1. Mg5SSe4(010) (Immm, no. 71), 5.4 Å thick layer: PBEsol E_surf 0.36 J/m^2
2. Mg2VO4 (Fd-3m, no. 227), substitutional Cu impurity at the Mg site, 1 out of 8: vdW-DF-C09 electronic density of states near the Fermi level (within about 0.4 eV) 0.341 states/eV per atom, electron spin polarization in an energy window around EF 97.10 %, total spin moment ms of the cell 3 μB, largest local magnetic moment (spin contribution) 0.858 μB
3. ilmenite-type ZnSnO3(0001) (R-3, no. 148), 4.7 Å thick layer: MACE-MPA-0 (machine-learned potential) E_surf 0.41 J/m^2
4. Sn5O6 (P2_1/c, no. 14), substitutional N impurity at the O site (site 3 of 3), dopant: N, 4.17%: optB86b-vdW (remark: doubtful: the moment doesn't fit the electron count, so bands are partly filled on this k-mesh) total spin moment ms of the cell 0.507 μB, largest local magnetic moment (spin contribution) 0.083 μB
5. tetragonal Cr2B(100), 5.1 Å thick layer: PBEsol+SOC (remark: doubtful: the result may owe much to the strain of another method's geometry) magnetization M 0.91 Bohr magnetons per atom
6. ZrIrAs (P31m), neutral As vacancy (next to 6 Ir and 3 Zr), 27-atom cell, from the pure elements: HSE06 (remark: doubtful: it includes the strain energy of another functional's geometry) defect formation enthalpy ΔHf 0.01 eV
7. ScZn2Ga (P4/mmm, no. 123): mTASK electronic density of states near the Fermi level (within about 0.4 eV) 0.454 states/eV per atom
8. Ge2Si3C3 (Pm, no. 6), neutral Si antisite on the Ge site (site 2 of 2), 32-atom supercell, referenced to the pure elements: HSE06 (remark: doubtful: it includes the strain energy of another functional's geometry) defect formation enthalpy ΔHf -0.34 eV
9. Sr6Si2SO (C2/m): MS1 ΔEf -1.15 eV per atom
10. La8Ge5Sb (I-4, no. 82), neutral Sb antisite on the Ge site (site 2 of 2), periodic cell with 28 atoms: r²SCAN+SOC electronic density of states near the Fermi level (within about 0.4 eV) 0.649 states/eV per atom
11. ZnHfN2 (Fdd2, no. 43): r2SCAN 50th-percentile optical transition energy 6.492 eV
12. Sr2GeO4(010) (Fddd, no. 70), 10.4 Å thick layer: r2SCAN conduction band minimum below the vacuum level 2.09 eV
13. La2NiCuSi4 (Amm2), neutral Cu-on-Si antisite (site 1 of 4), 32-atom cell, from the pure elements: r2SCAN defect formation enthalpy ΔHf 1.04 eV
14. Mg2Au2Ag (P4/mbm, no. 127), neutral missing Au atom, periodic cell with 30 atoms: HSE06 electronic density of states near the Fermi level (within about 0.4 eV) 0.274 states/eV per atom
15. Al6AsSb5 (Cm), P substituting for Sb (site 4 of 5), 1 in 30: HSE06 calculated widest band gap in the vicinity of the Fermi level 1.629 eV, calculated HOMO-LUMO gap 1.629 eV
16. Cu2STe(110) (I-42d, no. 122), 3.9 Å thick layer: LDA work function φ 5.71 eV
17. TlCuZrSe3(110) (Cmcm, no. 63), 3.7 Å thick layer: HISS+SOC ionization potential (IP) 5.14 eV
18. Ta4InSe4S4 (F-43m), (001) surface, 5.2 Å film: TM work function φ 4.46 eV
19. Ir2Sn (Pnma, no. 62): HSE06 V/N 15.8 Å3/atom
20. Sc5GeS5(100) (C2/m, no. 12), 11.0 Å thick layer: HSE06 calculated Eg 0.00 eV
21. Ta4Nb3 (P6/mmm): OFR2 V/N 18.2 Å3/atom
22. Ca2GaSi(010) (Amm2, no. 38), 8.8 Å thick layer: PBEsol calculated Eg 0.00 eV
23. Pb4S3Te (Cm, no. 8), neutral H interstitial, 32-atom supercell, referenced to the pure elements: PET-MAD-S 1.6 (machine-learned potential) (remark: doubtful: it includes the strain energy of another functional's geometry) defect formation enthalpy ΔHf 1.00 eV
24. YGaGe(11-20) (P3m1, no. 156), 8.2 Å thick layer: HISS electronic density of states near the Fermi level (within about 0.2 eV) 0.339 states/eV per atom
25. HfTi5C2N4 (Pmm2, no. 25), substitutional Mn impurity at the Ti site (site 5 of 5), 1 out of 20: HSE06 (remark: doubtful: it includes the strain energy of another functional's geometry) substitutional energy 2.48 eV
26. BaCaCdPAs (Cmc2_1, no. 36): r2SCAN unit cell dimension a 4.400 Å, b 17.51 Å, unit-cell parameter c 7.192 Å, crystallographic density Dx 4.743 g/cm3, average nearest-neighbor distance 2.833 Å, shortest nearest-neighbor distance 2.628 Å
27. PtCd2Ag2 (Cm): r2SCAN electronic density of states near the Fermi level (within about 0.4 eV) 0.301 states/eV per atom, formation energy referenced to the I4/m phases of PtAg4 and PtCd4 -60.37 meV atom⁻¹
28. Hf4ZnGaN2 (P-6m2, no. 187), neutral missing Zn atom, periodic cell with 32 atoms: HSE06 electronic density of states near the Fermi level (within about 0.4 eV) 0.314 states/eV per atom
29. Zr2Ti3C5 (R-3m, no. 166), neutral O interstitial, periodic cell with 40 atoms: r2SCAN electronic density of states near the Fermi level (within about 0.4 eV) 0.153 states/eV per atom
30. TiSn2S6, substitutional vanadium impurity at the Sn site in a sheet, dopant: V, 12.5%: r2SCAN work function φ 6.51 eV
31. MnAl (Pm-3m, no. 221), substitutional Nb impurity at the Al site, 1 out of 16: r2SCAN electronic density of states near the Fermi level (within about 0.4 eV) 0.532 states/eV per atom, electron spin polarization in an energy window around EF -30.08 %, largest local magnetic moment (spin contribution) 3.402 μB
32. Zr2MoSi2 (P4/mbm, no. 127): OFR2 ΔEf -0.81 eV per atom